DFT results

[PET-OMat-S (machine-learned potential)] tetragonal WCo5Si4 (P4/mmm): elastic stiffness coefficient c44 = 103.8 GPa, νH = 0.380, polycrystalline longitudinal elastic wave velocity vl = 5.779 km/s, transverse sound velocity vt of the polycrystalline aggregate = 2.546 km/s, Debye characteristic temperature from elastic data = 382.4 K
[EAM (force field)] tetragonal AuFe2Zr3 (P4/mmm): elastic stiffness coefficient c44 = 63.09 GPa, νH = 0.366, polycrystalline longitudinal elastic wave velocity vl = 4.544 km/s, transverse sound velocity vt of the polycrystalline aggregate = 2.092 km/s, Debye characteristic temperature from elastic data = 269.8 K
[SevenNet-0 (machine-learned potential)] SrCuS2 (P4/mmm): elastic stiffness coefficient c44 = 16.38 GPa, νH = 0.335, polycrystalline longitudinal elastic wave velocity vl = 4.593 km/s, transverse sound velocity vt of the polycrystalline aggregate = 2.288 km/s, Debye characteristic temperature from elastic data = 271.7 K
[MACE-MPA-0 (machine-learned potential)] tetragonal Hf2ScRbO6 (P4/mmm): elastic stiffness coefficient c44 = 43.26 GPa, νH = 0.271, polycrystalline longitudinal elastic wave velocity vl = 5.972 km/s, transverse sound velocity vt of the polycrystalline aggregate = 3.349 km/s, Debye characteristic temperature from elastic data = 447.9 K
[HSE06] rhombohedral PbAl2MnO6 (R3) (remark: not the ground state): elastic stiffness coefficient c44 = 61.87 GPa, maximum site-projected spin moment = 2.799 Bohr magnetons, νH = 0.294, polycrystalline longitudinal elastic wave velocity vl = 6.606 km/s, transverse sound velocity vt of the polycrystalline aggregate = 3.569 km/s, Debye characteristic temperature from elastic data = 545.4 K
[Stillinger-Weber (force field)] trigonal HgZnSeTe (P3m1): elastic stiffness coefficient c44 = 16.48 GPa, νH = 0.343, polycrystalline longitudinal elastic wave velocity vl = 3.295 km/s, transverse sound velocity vt of the polycrystalline aggregate = 1.612 km/s, Debye characteristic temperature from elastic data = 177.6 K
[PET-OMat-S (machine-learned potential)] CsZn4Bi2As (P4/mmm) (remark: doubtful: the cell is unstable against strain in DFT): elastic stiffness coefficient c44 = 14.83 GPa, νH = 0.264, polycrystalline longitudinal elastic wave velocity vl = 2.591 km/s, transverse sound velocity vt of the polycrystalline aggregate = 1.467 km/s, Debye characteristic temperature from elastic data = 158.3 K
[PBEsol] rhombohedral Cd2PCl (R3m): elastic stiffness coefficient c44 = 5.72 GPa, νH = 0.372, polycrystalline longitudinal elastic wave velocity vl = 3.191 km/s, transverse sound velocity vt of the polycrystalline aggregate = 1.439 km/s, Debye characteristic temperature from elastic data = 160.7 K